First-principles data

r2SCAN meta-GGA run on monoclinic Mg2ScCu9 (C2/m), neutral vacant magnesium site, 36-site supercell, all Δμ = 0 relative to the elemental phases finished: formation energy E_f = 1.78 eV
PET-OMat-S (machine-learned potential) run on CePdSb (P63/mmc) finished: VRH shear modulus G = 30.40 GPa, Hill-averaged Young's modulus = 79.92 GPa, C11 = 141.4 GPa, C12 = 81.76 GPa, C13 = 44.76 GPa, C33 = 75.17 GPa